First-principles data

Calculations on a free-standing (110) slab, 1.09 nm thick, of Ir in Fm-3m (8 atomic layers thick, top surface covered by an ordered hydrogen overlayer at 9.5 atoms nm⁻²) with PBEsol on rescaled r²SCAN geometries (remark: this method missed its lab check on elements' work functions) yield a (Φ_top + Φ_bottom)/2 of 5.27 eV.
With r2SCAN meta-GGA, we obtain for a free-standing (001) slab, 0.84 nm thick, of nickel silicide (NiSi) in Pnma (12 atomic layers thick, terminated on each side by Si 0.59 Å above the next Ni plane before relaxation, ordered top-side O adsorption at 5.9×10¹⁴ atoms/cm²) (remark: this method missed its lab check on elements' work functions) a (Φ_top + Φ_bottom)/2 of 4.94 eV.
With RPBE//r²SCAN+rVV10, we obtain for aluminum (100) surface, bare before adsorption, with 9.4 × 10¹⁴ Cl atoms/cm² adsorbed (periodic surface cell, 1.27 nm² in area) (remark: a rebuilt layer, which a real surface needn't reach; r2SCAN+rVV10 missed its lab check on level shifts) a work function of 5.43 eV and a work-function difference, modified minus unmodified surface of 1.19 eV.
With r²SCAN+rVV10, we obtain for a coherent epitaxial Ti film on Al(111) (θ = 1 ML) a work function of 4.44 eV, a minimum first-layer–substrate Al distance of 2.77 Å, an abs(μ_spin) per atom (Hirshfeld, top layer) of 1.34 Bohr magnetons and a surface d-band center vs. EF, top layer of 1.24 eV.
Calculations on initially bare cubic TaN(100), after adsorbing 5.2 Cl per nm² (0.77 nm² cell) with RPBE//r²SCAN+rVV10 (remark: r2SCAN+rVV10's magnetism here may be an artefact; the starting surface has a lower form) yield a work function of 5.49 eV and a work-function difference, modified minus unmodified surface of 2.55 eV.
Calculations on adsorbed CH₃ on the Al/Co-terminated (110) surface of CoAl (slab area 0.91 × 10⁻¹⁴ cm² per cell) with rev-vdW-DF2 (remark: a forced packing, past saturation) yield a φ (coverage 13.2 nm⁻²) of 4.48 eV and an average QTAIM (Bader) charge per adsorbate at 13.2 nm⁻² of -0.54 e.
With rev-vdW-DF2, we obtain for an adlayer of atomic Cl on Si-terminated C49-TiSi2(021) (axes a < c < b) (1.36 nm² cell) a φ (coverage 0.7 nm⁻²) of 4.89 eV, an average QTAIM (Bader) charge per adsorbate at 0.7 nm⁻² of -0.72 e, a φ (coverage 3.7 nm⁻²) of 4.62 eV, an average QTAIM (Bader) charge per adsorbate at 3.7 nm⁻² of -0.71 e, a φ (coverage 5.2 nm⁻²) of 5.13 eV and an average QTAIM (Bader) charge per adsorbate at 5.2 nm⁻² of -0.71 e.
With r2SCAN meta-GGA, we obtain for a free-standing (111) slab, 1.86 nm thick, of Cu in Fm-3m (9 atomic layers thick, top surface covered by an ordered oxygen overlayer at 9 atoms nm⁻²) (remark: this method missed its lab check on elements' work functions; magnetic here, unlike the bulk, perhaps spuriously) a (Φ_top + Φ_bottom)/2 of 5.80 eV.
Calculations on the molybdenum (110) surface with adsorbed OH (slab area 1.12 × 10⁻¹⁴ cm² per cell) with rev-vdW-DF2 (remark: at best metastable in rev-vdW-DF2) yield a φ (coverage 15.2 nm⁻²) of 3.17 eV and an average QTAIM (Bader) charge per adsorbate at 15.2 nm⁻² of -0.59 e.
Calculations on NH₂ adsorbed on Al-terminated θ-CuAl₂(001) (slab area 1.46 × 10⁻¹⁴ cm² per cell) with rev-vdW-DF2 yield a φ (coverage 0.7 nm⁻²) of 3.74 eV, an average QTAIM (Bader) charge per adsorbate at 0.7 nm⁻² of -0.90 e, a φ (coverage 2.7 nm⁻²) of 2.92 eV, an average QTAIM (Bader) charge per adsorbate at 2.7 nm⁻² of -0.91 e, a φ (coverage 5.5 nm⁻²) of 2.26 eV and an average QTAIM (Bader) charge per adsorbate at 5.5 nm⁻² of -0.94 e.
With rev-vdW-DF2, we obtain for the ruthenium (10-11) surface with adsorbed C₆H₆ (slab area 1.59 × 10⁻¹⁴ cm² per cell) a φ (coverage 2.5 nm⁻²) of 3.64 eV and an average QTAIM (Bader) charge per adsorbate at 2.5 nm⁻² of -0.57 e.
Calculations on a free-standing (111) slab, 1.76 nm thick, of Rh in Fm-3m (8 atomic layers thick, top surface covered by an ordered oxygen overlayer at 8 atoms nm⁻²) with r2SCAN meta-GGA (remark: this method missed its lab check on elements' work functions; magnetic here, unlike the bulk, perhaps spuriously) yield a (Φ_top + Φ_bottom)/2 of 5.65 eV.
With rev-vdW-DF2, we obtain for the NO adlayer on the Al-terminated RuAl(100) surface (slab area 1.07 × 10⁻¹⁴ cm² per cell) a φ (coverage 0.9 nm⁻²) of 3.77 eV, an average QTAIM (Bader) charge per adsorbate at 0.9 nm⁻² of -2.38 e, a φ (coverage 1.9 nm⁻²) of 4.17 eV and an average QTAIM (Bader) charge per adsorbate at 1.9 nm⁻² of -2.39 e.
Calculations on a suspended 1 nm diameter [0001]-oriented nanowire of Os in P6₃/mmc (periodic cell containing 24 atoms) with RPBE on rescaled r²SCAN geometries (remark: this method missed its lab check on elements' work functions) yield a work function of 4.75 eV.
Calculations on a suspended 0.44 nm diameter [111]-oriented nanowire of RhAl intermetallic in Pm-3m (6 atoms per unit cell, composition Al₃Rh₃) with r2SCAN meta-GGA (remark: this method missed its lab check on elements' work functions; magnetic here, unlike the bulk, perhaps spuriously) yield a work function of 4.70 eV.
Calculations on a coherent epitaxial Ru film on Cu(100) (θ = 2 ML) with r²SCAN+rVV10 yield a work function of 5.01 eV, a minimum first-layer–substrate Cu distance of 2.65 Å, a first-layer Bader charge per atom of 0.02 e, an abs(μ_spin) per atom (Hirshfeld, top layer) of 0.13 Bohr magnetons and a surface d-band center vs. EF, top layer of -1.72 eV.
Calculations on an adlayer of iPr-dad on Co(0001) (1.33 nm² cell, iPr-dad: 1,4-diisopropyl-1,4-diazabutadiene) with rev-vdW-DF2 (remark: a forced packing, past saturation) yield a φ (coverage 3.0 nm⁻²) of 3.05 eV and an average QTAIM (Bader) charge per adsorbate at 3.0 nm⁻² of -0.82 e.
With rev-vdW-DF2, we obtain for atomic N adsorbed on N/Ti-terminated TiN(100) (slab area 1.07 × 10⁻¹⁴ cm² per cell) (remark: the surface itself rearranges) a φ (coverage 9.3 nm⁻²) of 5.69 eV, an average QTAIM (Bader) charge per adsorbate at 9.3 nm⁻² of -0.78 e, a φ (coverage 11.2 nm⁻²) of 5.32 eV and an average QTAIM (Bader) charge per adsorbate at 11.2 nm⁻² of -0.83 e.
Calculations on the CH₃O(ads) layer on MoSi₂(110) (tetragonal phase, Mo/Si-term.) (slab area 1.25 × 10⁻¹⁴ cm² per cell) with rev-vdW-DF2 (remark: the surface itself rearranges; may be far too high, as forms that rebuild the surface were set aside) yield a φ (coverage 12.0 nm⁻²) of 2.74 eV and an average QTAIM (Bader) charge per adsorbate at 12.0 nm⁻² of -0.78 e.
Calculations on a free-standing (110) slab, 0.72 nm thick, of Al₃Sc intermetallic in Pm-3m (5 atomic planes, Al termination on each side, ordered F adsorption on the top surface at 4.2 atoms nm⁻²) with r2SCAN meta-GGA (remark: this method missed its lab check on elements' work functions) yield a (Φ_top + Φ_bottom)/2 of 4.06 eV.
With RPBE//r²SCAN+rVV10, we obtain for platinum (111) surface, bare before adsorption, with 3.7 × 10¹⁴ Br atoms/cm² adsorbed (periodic surface cell, 0.80 nm² in area) (remark: r2SCAN+rVV10 missed its lab check on level shifts; r2SCAN+rVV10's magnetism here may be an artefact) a work function of 4.78 eV and a work-function difference, modified minus unmodified surface of -0.72 eV.
With rev-vdW-DF2//r²SCAN+rVV10, we obtain for silver (100) surface, bare before adsorption, with 3.0 × 10¹⁴ Cl atoms/cm² adsorbed (periodic surface cell, 1.33 nm² in area) (remark: r2SCAN+rVV10 missed its lab check on level shifts) a work function of 5.38 eV and a work-function difference, modified minus unmodified surface of 0.85 eV.
Calculations on tungsten (110) surface, bare before adsorption, with 21.2 × 10¹⁴ H atoms/cm² adsorbed (periodic surface cell, 0.85 nm² in area) with r²SCAN+rVV10 (remark: this method missed its lab check on level shifts) yield a work function of 4.83 eV and a work-function difference, modified minus unmodified surface of -0.10 eV.
Calculations on a free-standing (111) slab, 3.11 nm thick, of nickel silicide (NiSi₂) in Fm-3m (30 atomic layers, Si termination top and bottom, bulk-truncated d12(Si–Ni) = 0.78 Å) with r2SCAN meta-GGA (remark: this method missed its lab check on elements' work functions) yield a work function of 4.65 eV.